{"compound": "amorphous Ta2O5 with a surface OH density of 4.7 nm⁻²", "system": "Ti atom (in Cl3Ti; bonded to 3 Cl, and to 3 O of the surface) of the adsorbed product of the step O-H* + TiCl4 → O-TiCl3* + HCl, at a coverage of 0.79/nm²", "method": "r2SCAN ΔSCF on r2SCAN+rVV10 geometries", "remark": "not checked against measurements; one small patch, and a learned potential made the glass; the surface is metastable, as it has a lower form; the product may have lower forms; less sure for a transition metal in a compound", "initial-state contribution to the Ti 2p3/2 core-level shift relative to Ti bonded to 4 Cl in gas-phase TiCl4 [eV]": -0.64}